DFT results

crystal; symmetry; case; lab value; method; remark; result
ordered Sn0.2Si0.8C; R3m, no. 160; -; -; PBEsol; -; hole mass (harmonic mean over directions) 0.606 m_e
4H-ZnS; -; -; ZnS (wurtzite, P63mc): hole mass 0.6 m_e; r²SCAN; -; hole mass (harmonic mean over directions) 0.441 m_e
MgSnTa2O8; Amm2, no. 38; -1% biaxial strain in the (010) plane; -; r²SCAN; -; hole mass (harmonic mean over directions) 1.507 m_e
Ta2O5; Cmmm, no. 65; +0.5% biaxial strain in the (100) plane; -; PBE; -; "hole mass (harmonic mean over directions) 2.262 m_e; energy relative to the unstrained cell 0.950 meV/atom; mean in-plane stress, positive in tension 2.336 GPa"
Pb2HfZrO6; P4mm, no. 99; +2% biaxial strain in the (100) plane; -; PBEsol; doubtful; hole mass (harmonic mean over directions) 0.586 m_e
gamma-HAlO2; Cmc21, no. 36; +0.8% biaxial strain in the (010) plane; -; mBJ; doubtful; hole mass (harmonic mean over directions) 1.422 m_e
LaYGa2O6; P4/mmm, no. 123; -; -; PBE; doubtful; hole mass (harmonic mean over directions) 0.876 m_e
FeAsS; P21/c; -2% biaxial strain in the (100) plane; -; LDA; doubtful: the k-points may have missed a band edge, or a crossing of bands; hole mass (harmonic mean over directions) 0.907 m_e
cubic BAs; F-43m, no. 216; -; -; TASK; -; hole mass (harmonic mean over directions) 0.192 m_e
ordered W0.5Mo0.5Se2; -; two-dimensional structure; -; PBE; -; hole mass (harmonic mean over directions) 0.542 m_e
LaYAl2O6; I-42m; -1.5% uniaxial strain along [001]; -; r²SCAN; doubtful; hole mass (harmonic mean over directions) 2.225 m_e
GeC; P3m1, no. 156; -3% biaxial strain in the (0001) plane; -; PBEsol+D3(BJ); -; "hole mass (harmonic mean over directions) 0.470 m_e; energy relative to the unstrained cell 36.20 meV/atom; mean in-plane stress, positive in tension -17.08 GPa"
Cd4SnSiO8; F-43m, no. 216; -; -; PBE; doubtful; hole mass (harmonic mean over directions) 1.389 m_e
ordered Ti0.5Hf0.5O2; Cmmm, no. 65; +1.6% biaxial strain in the (001) plane; -; GLLB-SC; -; hole mass (harmonic mean over directions) 2.422 m_e
ordered ZnSe0.5Te0.5; P3m1, no. 156; -; -; PBE; -; hole mass (harmonic mean over directions) 0.228 m_e
Li2PbTiO4; I-4m2, no. 119; at 2 GPa; -; PBEsol; doubtful: the gap is so narrow that the bands may be inverted; hole mass (harmonic mean over directions) 0.645 m_e
SrO; P4/nmm; -; -; PBE+D3(BJ); doubtful; hole mass (harmonic mean over directions) 1.465 m_e
SrTiO3; R3m, no. 160; -; -; PBEsol; doubtful; hole mass (harmonic mean over directions) 1.121 m_e
Ti3SiO8; Cmmm; -; -; PBEsol; -; hole mass (harmonic mean over directions) 2.260 m_e
RbLiGe2Cl6; P4/mmm; at 3 GPa; -; BLYP; -; hole mass (harmonic mean over directions) 0.053 m_e
TiO2-II; -; +1% biaxial strain in the (100) plane; unstrained TiO2 (anatase, I41/amd): hole mass 0.8 m_e; GFN1-xTB (tight binding); -; "hole mass (harmonic mean over directions) 1.282 m_e; energy relative to the unstrained cell 1.713 meV/atom; mean in-plane stress, positive in tension 2.999 GPa"
spinel CoRh2O4; -; +1% biaxial strain in the (001) plane; -; PBEsol; doubtful: the gap is so narrow that the bands may be inverted; hole mass (harmonic mean over directions) 1.149 m_e
MnTe; Cmc21, no. 36; +1.5% uniaxial strain along [010]; "MnTe (hexagonal, P63/mmc): hole mass 0.3 m_e (single crystal, 6e+18 carriers per cm³, 100 K, p-type, from thermopower and resistivity); unstrained MnTe (NiAs type, P63/mmc): ordered moment 5 μB (for Mn)"; vdW-DF2; -; "hole mass (harmonic mean over directions) 1.313 m_e; largest spin moment on one atom 4.213 μB"
B2PN; P-4m2; -2.4% biaxial strain in the (001) plane, other dimensions held; -; PBE+D3; -; "hole mass (harmonic mean over directions) 0.248 m_e; energy relative to the unstrained cell 17.81 meV/atom; mean in-plane stress, positive in tension -14.44 GPa"
ordered W0.5Mo0.5O3; Amm2, no. 38; at 4.5 GPa; -; GLLB-SC; doubtful; hole mass (harmonic mean over directions) 1.970 m_e
Hf3SiO8; C2/m, no. 12; +2% biaxial strain in the (010) plane, other dimensions held; -; PBE; -; "hole mass (harmonic mean over directions) 2.548 m_e; mean in-plane stress, positive in tension 8.063 GPa"
MgCd3Zn3O7; Cm; -1.6% uniaxial strain along [001]; -; revPBE+D3; doubtful; hole mass (harmonic mean over directions) 0.384 m_e
chalcopyrite CuAlS2; I-42d; +1% uniaxial strain along [100]; unstrained CuAlS2 (I-42d): hole mass 1.1 m_e (single crystal, heavy holes, topmost valence band V1, from exciton translation mass 1.0-1.3, exciton reflectivity analysis); PBE; -; "hole mass (harmonic mean over directions) 0.738 m_e; energy relative to the unstrained cell 0.333 meV/atom; uniaxial stress, positive in tension 0.618 GPa"
WMoTe4; P-6m2; at 3 GPa; -; r2SCAN+rVV10; -; hole mass (harmonic mean over directions) 1.202 m_e
ordered In0.25Ga0.75N; P3m1, no. 156; -; -; r²SCAN; -; hole mass (harmonic mean over directions) 0.469 m_e
Ga3AlAs4; I-42m; +3% uniaxial strain along [100], other dimensions held; -; SCAN; -; hole mass (harmonic mean over directions) 0.115 m_e
InGa4AlN6; P3m1; -; -; rev-vdW-DF2; -; hole mass (harmonic mean over directions) 0.569 m_e